First-principles data

| Formula | Space group | Theory | Remark | Result |
|---|---|---|---|---|
| intermetallic Mg₂Hf₂Pt₃ | R3m | r²SCAN | - | density of states N(E) averaged over approximately EF ± 0.4 eV 0.303 states/eV per atom |
| intermetallic Ti₄AgGa₃ | P4/mmm | SCAN+rVV10 | doubtful: the cell may not be fully relaxed | mean atomic volume 15.5 Å^3/atom |